At the HSE06 on r2SCAN geometries level, an O atom (bonded to 2 In and 2 Zn; 3.80 Å from the defect) at interstitial H (charge +1; as a hydroxyl; nearest metals Ga at 2.6 Å, In at 2.6 Å, Zn at 2.6 Å, Zn at 2.9 Å and Ga at 3.2 Å) in amorphous InGaZnO4 (remark: such values missed their lab check; a learned potential made the glass; includes a lasting rearrangement of the glass) shows a ¹⁷O quadrupolar coupling constant C_Q of -3.13 MHz.